initially clean asymmetric-dimer Si(100)-p(2×2) with HBr added to a coverage of 0.8 × 10¹⁴ cm⁻², recoil ejection of Br from the surface, 1.18 nm² slab at 0 K, outermost Br launched along the outward normal, 1 bond to substrate Si by RPBE on r2SCAN geometries (remark: the same calculation in r2SCAN missed its lab check on differences between elements' cohesive energies) -> unrelaxed removal energy of neutral Br (all atoms fixed) 3.31 eV
α-cristobalite SiO2(101) with 4.9 F per nm², recoil ejection of SiF from the surface, kick along the outward normal to the group SiF as a whole, which has 3 Si-O bonds to the surface and whose Si lies 1.45 Å below the highest atom, 1.63 nm² cell at 0 K by HSE06 on r2SCAN geometries (remark: not checked against measurements) -> single-point removal energy of neutral SiF with no geometry optimization 16.02 eV